First-principles data

HSE06 hybrid DFT gives SrHN (1 1 0) (I4mm) (film 10.6 angstroms in thickness) a slab thickness between the outermost nuclei of 9.862 Å and a minimum interatomic distance of 1.029 Å.
DFT (PBEsol) predicts that the (10-10) surface of AcOH (R-3m) (4.8 Å film) has a slab thickness between the outermost nuclei of 3.708 Å and a minimum interatomic distance of 2.124 Å.
HSE06 hybrid DFT gives laurionite-type SrHOI (0 1 0) (film 10.5 angstroms in thickness) a slab thickness between the outermost nuclei of 9.913 Å and a minimum interatomic distance of 0.956 Å.
r2SCAN meta-GGA predicts that Ag2H2F5 (0 1 0) (Immm) (film 9.6 angstroms in thickness) has a slab thickness between the outermost nuclei of 7.898 Å and a minimum interatomic distance of 0.968 Å.
r2SCAN meta-GGA gives the (11-20) surface of NiAgAl3 (R3m) (4.2 Å film) a slab thickness between the outermost nuclei of 2.955 Å and a minimum interatomic distance of 2.275 Å.
r2SCAN meta-GGA predicts that the (110) surface of In2Ge (Fm-3m) (4.8 Å film) has a slab thickness between the outermost nuclei of 2.707 Å.
r2SCAN meta-GGA predicts that the (001) surface of RbSiH3 (P21/m) (13.2 Å film) has a slab thickness between the outermost nuclei of 11.15 Å and a minimum interatomic distance of 1.532 Å.
HSE06 hybrid DFT gives the (110) surface of Cs3CoH6 (Fm-3m) (9.3 Å film) a slab thickness between the outermost nuclei of 8.328 Å and a minimum interatomic distance of 1.546 Å.
HSE06 hybrid DFT predicts that CsAsH2 (0 1 0) (Cm) (film 8.9 angstroms in thickness) has a slab thickness between the outermost nuclei of 7.911 Å and a minimum interatomic distance of 1.520 Å.
HSE06 hybrid DFT predicts that Rb2MgFeH6 (11-20) (P-3m1) (film 11.9 angstroms in thickness) has a slab thickness between the outermost nuclei of 10.94 Å and a minimum interatomic distance of 1.628 Å.
HSE06 hybrid DFT predicts that the (111) surface of Li2PtH6 (Fm-3m) (15.3 Å film) has a slab thickness between the outermost nuclei of 13.53 Å and a minimum interatomic distance of 1.623 Å.
r2SCAN meta-GGA gives HCoO2 (10-10) (R-3m) (film 6.6 angstroms in thickness) a slab thickness between the outermost nuclei of 6.086 Å and a minimum interatomic distance of 0.973 Å.
DFT (PBEsol) gives Cs2NaFeH6 (11-20) (P-3m1) (film 6.2 angstroms in thickness) a slab thickness between the outermost nuclei of 4.633 Å and a minimum interatomic distance of 1.564 Å.
r2SCAN meta-GGA gives SrH2PbO2Br2 (0 1 0) (Cm) (film 8.1 angstroms in thickness) a slab thickness between the outermost nuclei of 8.300 Å and a minimum interatomic distance of 0.961 Å.
HSE06 hybrid DFT predicts that BaMg2FeH8 (10-10) (P-3m1) (film 7.8 angstroms in thickness) has a slab thickness between the outermost nuclei of 6.681 Å and a minimum interatomic distance of 1.573 Å.
HSE06 hybrid DFT gives ZrNH (1 1 0) (F-43m) (film 8.8 angstroms in thickness) a slab thickness between the outermost nuclei of 7.712 Å and a minimum interatomic distance of 1.948 Å.